## amorphous SiO2 with 4.1 OH/nm², band of the O-H stretch of hydrogen-bonded OH bonded to Si (the lower in wavenumber of 2 such; one mode per cell) at the reacting site before the step (O)2Hf(NEtMe)2* + H2O → (O)2Hf(NEtMe)(OH)* + HNEtMe (earlier: Hf(NEtMe)4 binds at O-H and loses NEtMe as HNEtMe, then the grafted group loses NEtMe as HNEtMe to another O-H), slab model with a cell area of 1.5 nm²
PBEsol results
remark: such values missed their lab check in r2SCAN+rVV10; one small patch, and a learned potential made the glass
vibrational frequency in the harmonic approximation: 3228 1/cm